Compound, Symmetry, System, Method, Remark, ²⁹Si isotropic hyperfine coupling constant [MHz], ²⁹Si anisotropic HFCC A_aniso (A∥ = A_iso + 2A_aniso) [MHz]
silicon (Si), -, "tellurium–vacancy pair, charge -1, spin 1/2, about Cs symmetry, nucleus: Si with 4 Si at 2.36 Å, 4.01 Å from the atom with the most spin, mean of 2 alike", DD-PBE0 on HSE06 geometries, the isotropic part lacks core polarization, -11.5, -2.41
disilicon dinitride oxide (Si₂N₂O), No. 36, "nitrogen monovacancy next to antisite oxygen on the nitrogen sublattice, charge +1, spin 1/2, about C1 symmetry, nucleus: Si with 1 O at 1.61 Å and 2 N at 1.70 to 1.72 Å, with the most spin", DD-PBE0 on HSE06 geometries, this charge is never the stable one; the isotropic part lacks core polarization, -370, -34.0
4H-SiC, P63mc, "vacancy of C next to a vacancy of Si, 4H polytype, charge 0, spin 1, on the hexagonal site of Si and the quasi-cubic site of C, about Cs symmetry, nucleus: Si with 4 C at 1.83 to 1.90 Å, 1.83 Å from the atom with the most spin", r2SCAN on HSE06 geometries, the ground state is unsure; the isotropic part lacks core polarization, 11.0, -0.48
β-silicon nitride, -, "hydrogen at an interstitial site next to hydrogen at an interstitial site, charge -1, spin 1/2, about Cs symmetry, nucleus: Si with 4 N at 1.71 to 1.73 Å, 3.13 Å from the atom with the most spin, mean of 2 alike", HSE06, this charge is never the stable one; the isotropic part lacks core polarization, -87.8, -3.80
α-quartz silica, -, "gallium incorporated on the silicon sublattice, charge +1, spin 1, about C1 symmetry, nucleus: Si with 4 O at 1.58 to 1.69 Å, 1.69 Å from the atom with the most spin, the lower in isotropic coupling's size of 2 such", HSE06, "HSE06, which gave the structure, may spread the hole too far; the isotropic part lacks core polarization", 14.8, 0.36